Formula	Symmetry	Case	Theory	Remark	Result
CsVP₂S₇	C2, monoclinic	antimony-for-phosphorus substitution, 1/6 substitution	optB88-vdW	doubtful	calculated width of the largest electronic gap close to E_F 0.318 eV
lutetium sesquioxide(0001) surface	R3̄c, rhombohedral	7.4 Å slab	DFT-HSE06	-	avg. NN distance r_NN 2.112 angstrom; vertical distance between the film's topmost and bottommost nuclei 5.878 angstrom; shortest nearest-neighbor distance 2.022 angstrom
tellurium(IV) oxide	Pmc2₁, orthorhombic	-	G0W0+BSE	-	median optical transition energy E_med 6.352 eV
La₂FeCoO₆	R3̄, rhombohedral	tin-for-cobalt substitution, 1/4 substitution	DFT-HSE06	-	calculated width of the largest electronic gap close to E_F 2.467 eV; calculated energy separation between the highest filled and lowest empty states 0.000 eV; maximum local spin moment 4.109 Bohr magnetons